Calculated properties

At the r2SCAN+rVV10 level, SnIn2Se4 [R-3m, No. 166] (R-3m order with 20% unlike pairs) shows a volume of 25.8 A^3/atom.
At the MS2 level, Hf4ZrSnN8 [Amm2, No. 38] (-1.2% uniaxial strain along [010]) shows a calculated bandgap of 0.22 eV.
At the r²SCAN level, Ru2CoAl3 [P4/mmm, No. 123] shows a mass per unit volume of 7.473 g/cm^3, an average nearest-neighbor distance of 2.532 Å, a lattice parameter along the a axis of 2.940 Å, a cell parameter along the c axis of 8.792 Å and a mean bond length between the Ru site and its 14 nearest neighbours of 2.726 Å.
According to PBEsol+DMFT, Cs2PdNiH6 [P-3m1, No. 164] has a largest long-lived d-shell local moment in the paramagnetic state of 0.000 μB and a maximum equal-time d-shell moment of 0.973 μB.
At the r2SCAN+rVV10 level, Be3HgZn3Te7 [R3m, No. 160] (remark: doubtful: it includes the strain energy of another functional's geometry) shows an E_f of -0.40 eV/atom.
At the AM05 level, CoPd2PtTe6 [R-3, No. 148] shows a volume of 22.3 A^3/atom.
At the TM level, HfFe2Al [Fm-3m] shows a DOS near EF (about ±0.4 eV) of 0.991 states/eV per atom, a spin polarisation in the vicinity of the Fermi level of -56.72 % and a max. atomic spin moment ms of 0.497 μB.
At the PBEsol level, ordered In0.5Al0.5N [Pmc21, No. 26] shows a hole conductivity effective mass (directional harmonic mean) of 0.489 m0, a Voigt–Reuss–Hill shear modulus of 79.70 GPa, a Young's modulus (Voigt–Reuss–Hill average) of 206.1 GPa, a Voigt-Reuss-Hill Poisson ratio ν_VRH of 0.293 and a hardness (Vickers, empirical estimate) of 12.04 GPa.